monoclinic ZrO2 (space group P21/c), Hf on Zr's site next to Nb on Zr's site, charge -1, spin 1, about C1 symmetry, nucleus: O with 3 Zr at 2.15 to 2.23 Å and 1 Nb at 2.28 Å, 2.28 Å from the atom with the most spin / PBEsol on HSE06 geometries / isotropic hyperfine parameter a for ¹⁷O 0.97 MHz / axial component of the ¹⁷O hyperfine tensor, (A∥ − A_iso)/2 1.57 MHz / quadrupolar coupling constant χ of oxygen-17 0.58 MHz / N↑ − N↓ in the atom's Voronoi cell 0.049 electrons
MgO (magnesium oxide), B_Mg–B_Mg, charge -1, spin 1/2, about C2v symmetry, nucleus: O with 1 B at 1.50 Å and 5 Mg at 2.10 to 2.24 Å, 1.5 Å from the atom with the most spin, mean of 2 alike / HSE06 / isotropic hyperfine parameter a for ¹⁷O -2.67 MHz / axial component of the ¹⁷O hyperfine tensor, (A∥ − A_iso)/2 -6.17 MHz / quadrupolar coupling constant χ of oxygen-17 -3.84 MHz / electric field gradient asymmetry parameter 0.34 / N↑ − N↓ in the atom's Voronoi cell 0.034 electrons / integrated p spin density inside the atomic PAW sphere 0.019 electrons
ZnO (zinc oxide), Si_Zn–Cu_Zn, charge +2, spin 1/2, about C1 symmetry, nucleus: O with 1 Cu at 1.89 Å and 3 Zn at 1.96 to 2.01 Å, 1.89 Å from the atom with the most spin / r2SCAN on HSE06 geometries (remark: in a test radical the isotropic part was over 25% off the all-electron value) / isotropic hyperfine parameter a for ¹⁷O -42.3 MHz / axial component of the ¹⁷O hyperfine tensor, (A∥ − A_iso)/2 -21.4 MHz
monoclinic HfO₂ (space group No. 14), Cuᵢ–Y_Hf, charge +1, spin 1/2, about C1 symmetry, nucleus: O with 1 Cu at 1.92 Å and 3 Hf at 2.14 to 2.21 Å, 1.92 Å from the atom with the most spin / PBEsol on HSE06 geometries / isotropic hyperfine parameter a for ¹⁷O -34.5 MHz / axial component of the ¹⁷O hyperfine tensor, (A∥ − A_iso)/2 -18.8 MHz / quadrupolar coupling constant χ of oxygen-17 -3.58 MHz / N↑ − N↓ in the atom's Voronoi cell 0.113 electrons
hexagonal La2O3 (space group P-3m1), Co on La's site, charge -1, spin 3/2, about C3v symmetry, nucleus: O with 1 Co at 2.00 Å and 3 La at 2.43 to 2.49 Å, 2.0 Å from the atom with the most spin, mean of 3 alike / r2SCAN on HSE06 geometries (remark: in a test radical the isotropic part was over 25% off the all-electron value) / isotropic hyperfine parameter a for ¹⁷O -10.5 MHz / axial component of the ¹⁷O hyperfine tensor, (A∥ − A_iso)/2 2.23 MHz
InGaZnO₄ (indium gallium zinc oxide) (space group No. 10), v_O–v_O, Ga and Zn ordered in rows, charge +1, spin 1/2, on the O site with 3 In and 1 Zn at a mean 2.12 Å and the O site with 3 In and 1 Zn at a mean 2.12 Å, about C2h symmetry, nucleus: O with 1 Zn at 1.98 Å and 3 In at 2.15 to 2.17 Å, 3.91 Å from the atom with the most spin, mean of 4 alike / PBEsol on HSE06 geometries (remark: this charge is never the stable one) / isotropic hyperfine parameter a for ¹⁷O -10.4 MHz / axial component of the ¹⁷O hyperfine tensor, (A∥ − A_iso)/2 -1.33 MHz / N↑ − N↓ in the atom's Voronoi cell 0.011 electrons
β-Ga₂O₃ (space group No. 12), v_O–Ca_Ga, charge 0, spin 1/2, on the O site with 3 Ga at a mean 1.91 Å and the Ga site with 6 O at a mean 2.00 Å, about C1 symmetry, nucleus: O with 3 Ga at 1.83 to 1.95 Å, 1.83 Å from the atom with the most spin / PBEsol on HSE06 geometries (remark: this charge is never the stable one) / isotropic hyperfine parameter a for ¹⁷O -45.7 MHz / axial component of the ¹⁷O hyperfine tensor, (A∥ − A_iso)/2 -10.1 MHz / quadrupolar coupling constant χ of oxygen-17 6.59 MHz / N↑ − N↓ in the atom's Voronoi cell 0.065 electrons
hafnon (HfSiO₄), Ti_Hf–F_O, charge 0, spin 1/2, about Cs symmetry, nucleus: O with 1 Si at 1.63 Å, 1 Ti at 2.11 Å and 1 Hf at 2.25 Å, 2.11 Å from the atom with the most spin, mean of 2 alike / DD-PBE0 on HSE06 geometries / isotropic hyperfine parameter a for ¹⁷O 4.33 MHz / axial component of the ¹⁷O hyperfine tensor, (A∥ − A_iso)/2 -0.43 MHz / N↑ − N↓ in the atom's Voronoi cell 0.001 electrons
HfZrO₄ (hafnium zirconium oxide) (space group No. 7), point defect Co_Hf, polar orthorhombic phase, Hf and Zr in alternate (001) planes, charge -3, spin 1, about C1 symmetry, nucleus: O with 2 Zr at 1.97 to 2.04 Å, 1 Co at 2.02 Å and 1 Hf at 2.88 Å, 2.02 Å from the atom with the most spin / r2SCAN on HSE06 geometries (remark: in a test radical the isotropic part was over 25% off the all-electron value) / isotropic hyperfine parameter a for ¹⁷O -11.8 MHz / axial component of the ¹⁷O hyperfine tensor, (A∥ − A_iso)/2 -2.46 MHz
cubic Y₂O₃, F_O–F_O, charge +1, spin 1/2, about C1 symmetry, nucleus: O with 4 Y at 2.22 to 2.33 Å, 4.23 Å from the atom with the most spin / HSE06 (remark: this charge is never the stable one) / isotropic hyperfine parameter a for ¹⁷O -11.8 MHz / axial component of the ¹⁷O hyperfine tensor, (A∥ − A_iso)/2 -2.15 MHz / quadrupolar coupling constant χ of oxygen-17 -0.66 MHz / electric field gradient asymmetry parameter 0.70 / N↑ − N↓ in the atom's Voronoi cell 0.043 electrons / l = 0 projected spin population in the atom's PAW sphere 0.001 electrons
rutile GeO₂ (space group No. 136), point defect Pd_Ge, charge -1, spin 1/2, about C2h symmetry, nucleus: O with 2 Ge at 1.84 to 1.87 Å and 1 Pd at 1.97 Å, 1.97 Å from the atom with the most spin, mean of 2 alike / HSE06 / isotropic hyperfine parameter a for ¹⁷O -16.1 MHz / axial component of the ¹⁷O hyperfine tensor, (A∥ − A_iso)/2 -2.47 MHz / quadrupolar coupling constant χ of oxygen-17 9.06 MHz / electric field gradient asymmetry parameter 0.17 / N↑ − N↓ in the atom's Voronoi cell 0.009 electrons / l = 0 projected spin population in the atom's PAW sphere 0.002 electrons
tetragonal SrTiO₃ (space group No. 140), point defect Rh_Ti, charge +1, spin 1, about C1 symmetry, nucleus: O with 1 Rh at 1.95 Å, 1 Ti at 2.02 Å and 3 Sr at 2.69 to 2.77 Å, 1.95 Å from the atom with the most spin, mean of 2 alike / PBEsol on HSE06 geometries (remark: some of the distortion may be the host's own) / isotropic hyperfine parameter a for ¹⁷O -1.06 MHz / axial component of the ¹⁷O hyperfine tensor, (A∥ − A_iso)/2 -5.19 MHz / quadrupolar coupling constant χ of oxygen-17 -5.96 MHz / N↑ − N↓ in the atom's Voronoi cell 0.063 electrons
bixbyite In₂O₃, Zn_In–Zn_In, charge -1, spin 1/2, on the In site with 6 O at a mean 2.18 Å and the In site with 6 O at a mean 2.19 Å, about C1 symmetry, nucleus: O with 3 In at 2.15 to 2.21 Å and 1 Zn at 2.25 Å, 2.53 Å from the atom with the most spin / r2SCAN on HSE06 geometries (remark: this charge is never the stable one; in a test radical the isotropic part was over 25% off the all-electron value) / isotropic hyperfine parameter a for ¹⁷O -38.4 MHz / axial component of the ¹⁷O hyperfine tensor, (A∥ − A_iso)/2 -32.6 MHz
α-Al2O3 (space group R-3c), Ge on Al's site next to Hf on Al's site, charge +1, spin 1/2, about C3 symmetry, nucleus: O with 2 Al at 1.83 Å and 1 Hf at 2.06 Å, 2.34 Å from the atom with the most spin, mean of 3 alike / r2SCAN on HSE06 geometries (remark: this charge is never the stable one; in a test radical the isotropic part was over 25% off the all-electron value) / isotropic hyperfine parameter a for ¹⁷O -81.4 MHz / axial component of the ¹⁷O hyperfine tensor, (A∥ − A_iso)/2 -18.5 MHz
alpha-quartz SiO₂ (space group No. 154), Hf_Si–F_O, charge 0, spin 1/2, about C1 symmetry, nucleus: O with 2 Si at 1.62 Å, 1.62 Å from the atom with the most spin, the higher in isotropic coupling's size of 2 such / DD-PBE0 on HSE06 geometries (remark: this charge is never the stable one) / isotropic hyperfine parameter a for ¹⁷O -70.8 MHz / axial component of the ¹⁷O hyperfine tensor, (A∥ − A_iso)/2 -16.8 MHz / quadrupolar coupling constant χ of oxygen-17 -4.91 MHz / N↑ − N↓ in the atom's Voronoi cell 0.104 electrons
rutile TiO₂ (space group No. 136), point defect Ru_Ti, charge +1, spin 3/2, about D2h symmetry, nucleus: O with 3 Ti at 1.94 to 1.99 Å, 4.57 Å from the atom with the most spin, mean of 8 alike / HSE06 / isotropic hyperfine parameter a for ¹⁷O -0.11 MHz / axial component of the ¹⁷O hyperfine tensor, (A∥ − A_iso)/2 -0.24 MHz / N↑ − N↓ in the atom's Voronoi cell 0.003 electrons / integrated p spin density inside the atomic PAW sphere 0.002 electrons
rutile SnO₂ (space group No. 136), point defect Y_Sn, charge +1, spin 1, about C2v symmetry, nucleus: O with 2 Sn at 2.16 Å and 1 Y at 2.40 Å, with the most spin, mean of 2 alike / DD-PBE0 on HSE06 geometries / isotropic hyperfine parameter a for ¹⁷O -25.1 MHz / axial component of the ¹⁷O hyperfine tensor, (A∥ − A_iso)/2 -65.3 MHz / quadrupolar coupling constant χ of oxygen-17 -14.0 MHz / N↑ − N↓ in the atom's Voronoi cell 0.892 electrons